Compound  Symmetry  Case  Functional  Remark  Maximum zone-center phonon frequency (no LO-TO splitting) [1/cm]
ilmenite SnZnO<sub>3</sub>  -  +1.2% [0001] uniaxial strain  WC  without LO-TO splitting  600
AgSrSi<sub>3</sub>  I4mm  -1.2% isotropic strain within the (110) plane  HSE06  without LO-TO splitting  366
InCd<sub>2</sub>AgS<sub>4</sub>  I-42m  -  SevenNet-l3i5+D3(BJ) (machine-learned potential)  without LO-TO splitting  304
ordered Ga<sub>0.75</sub>Al<sub>0.25</sub>P<sub>0.5</sub>Sb<sub>0.5</sub>  Cmm2  -  rVV10+SOC  without LO-TO splitting  365
ordered In<sub>0.25</sub>Ga<sub>0.75</sub>As  Pmm2  +0.5% isotropic strain within the (010) plane  HSE06  without LO-TO splitting  265
ZrLa<sub>4</sub>  R-3m  2 GPa  PBEsol  without LO-TO splitting  131
Ag<sub>2</sub>N<sub>2</sub>C<sub>2</sub>SO  Pm  -  MACE-MPA-0+D3(BJ) (machine-learned potential)  doubtful: it relaxed to a cell whose proportions differ from the given one's by over 8%; without LO-TO splitting  2215
PdCs<sub>2</sub>Br<sub>3</sub>Cl  Amm2  -  r²SCAN  without LO-TO splitting  289